LAK on r2SCAN geometries predicts that an O atom (bonded to 1 In, 1 Ga and 2 Zn; 2.58 Å from the defect) at interstitial H (charge +1; as a hydroxyl; nearest metals Ga at 2.4 Å, Zn at 2.5 Å, In at 2.9 Å, Zn at 2.9 Å and Zn at 3.0 Å) in low-density a-InGaZnO4 (ρ = 5.24 g/cm³) (remark: such values missed their lab check; a learned potential made the glass; includes a lasting rearrangement of the glass) has a ¹⁷O QCC (C_Q) of -2.23 MHz.